Computed values

Crystal & Symmetry & System & Theory & Remark & Result \\
\hline
ordered AlSe0.5S0.5 & P-6m2 & (0001) in-plane biaxial strain of -1.5% & r2SCAN+rVV10 & - & E_strain 4.648 meV per atom; half-trace of the in-plane stress tensor (compression negative) -2.154 GPa \\
ordered Sn0.1Ge0.6Si0.3 & Cm & +1.2% [100] uniaxial strain & PBEsol & - & E_strain 1.395 meV per atom; uniaxial tensile stress (negative in compression) 1.617 GPa \\
cubic perovskite BaZrO3 & - & +2% biaxial strain parallel to (111), zero out-of-plane strain & PET-MAD-S 1.6 (machine-learned potential) & - & E_strain 12.81 meV per atom; half-trace of the in-plane stress tensor (compression negative) 6.620 GPa \\
wurtzite SiC & - & (10-10) in-plane biaxial strain of +1.5% & PBEsol & - & E_strain 7.768 meV per atom; half-trace of the in-plane stress tensor (compression negative) 7.889 GPa \\
Sn2Ge3Te5 & C2/m & +3.6% shear strain between [100] and [010] & PBE & - & E_strain 6.847 meV per atom; shear stress 2.088 GPa \\
Ba2SnTiO6 & P4/mmm & +3% [100] uniaxial strain & PET-OMat-S (machine-learned potential) & - & E_strain 7.480 meV per atom; uniaxial tensile stress (negative in compression) 5.543 GPa \\
PbB2GeO6 & R-3 & (0001) in-plane biaxial strain of +3% & SevenNet-0 (machine-learned potential) & - & E_strain 14.49 meV per atom; half-trace of the in-plane stress tensor (compression negative) 6.999 GPa \\
BaSrHf2O6 & P4/mmm & -1.5% biaxial strain in the (001) plane & PET-OMat-S (machine-learned potential) & - & E_strain 7.764 meV per atom; half-trace of the in-plane stress tensor (compression negative) -5.922 GPa \\
WSnSe4 & P-6m2 & -2.4% biaxial strain in the (0001) plane & LDA & doubtful & E_strain 7.813 meV per atom \\
rock salt CdS & Fm-3m & (001) in-plane biaxial strain of +1.5% & PBEsol & - & E_strain 3.657 meV per atom; half-trace of the in-plane stress tensor (compression negative) 2.137 GPa \\
ordered Mg0.375Cd0.125Zn0.5O & Pm & (001) in-plane biaxial strain of +2.4% & PBE & - & E_strain 7.366 meV per atom; half-trace of the in-plane stress tensor (compression negative) 3.983 GPa \\
CdHgS2 & P3m1 & -2.4% biaxial strain in the (10-10) plane & PBEsol & - & E_strain 7.253 meV per atom; half-trace of the in-plane stress tensor (compression negative) -1.829 GPa \\
ordered ScIn0.5Al0.5O3 & R3 & (0001) in-plane biaxial strain of +2% & r2SCAN & - & E_strain 11.20 meV per atom; half-trace of the in-plane stress tensor (compression negative) 8.156 GPa \\
zinc blende GaAs & - & (001) in-plane biaxial strain of -1.5% & PBE+D3(BJ) & - & E_strain 3.762 meV per atom; half-trace of the in-plane stress tensor (compression negative) -1.770 GPa \\
ordered ZnSe0.5Te0.5 & P3m1 & +4.5% shear deformation between [11-20] and [1-100] & LDA & doubtful: it includes the strain energy of another functional's geometry & E_strain 3.931 meV per atom \\
Ti4TeS3 & P-6m2 & +3% shear strain between [1-100] and [11-20] & MACE-MPA-0 (machine-learned potential) & - & E_strain 2.705 meV per atom; shear stress 1.786 GPa \\
AlBN2 & Cm & (100) in-plane biaxial strain of +0.8% & LDA & - & E_strain 1.972 meV per atom; half-trace of the in-plane stress tensor (compression negative) 4.503 GPa \\
SnPbSeTe & R3m & -3.6% [0001] uniaxial strain & rev-vdW-DF2 & - & E_strain 5.264 meV per atom; uniaxial tensile stress (negative in compression) -1.460 GPa \\
ordered YSc0.5Al0.5N2 & R-3m & (10-10) in-plane biaxial strain of +1.5% & HSE06 & doubtful: it includes the strain energy of another functional's geometry & E_strain 11.08 meV per atom \\
HfAl & P-6m2 & uniaxially strained by +2% along [1-100], zero transverse strain & PET-OMat-S (machine-learned potential) & - & E_strain 3.149 meV per atom; uniaxial tensile stress (negative in compression) 2.551 GPa \\
Nb2O5 & Pmmn & +2% [001] uniaxial strain & r2SCAN+rVV10 & - & E_strain 3.423 meV per atom; uniaxial tensile stress (negative in compression) 3.679 GPa \\
Ca2SrP2O8 & R-3m & +2.4% [0001] uniaxial strain & PET-OMAD-S (machine-learned potential) & - & E_strain 3.624 meV per atom; uniaxial tensile stress (negative in compression) 3.977 GPa \\
SnPb2SeTe2 & P-3m1 & +1.2% [11-20] uniaxial strain & SevenNet-0 (machine-learned potential) & - & E_strain 0.633 meV per atom; uniaxial tensile stress (negative in compression) 0.510 GPa \\
TaW3GeSi7 & Cm & +4.5% [010] uniaxial strain & PBE & - & E_strain 22.33 meV per atom; uniaxial tensile stress (negative in compression) 11.65 GPa \\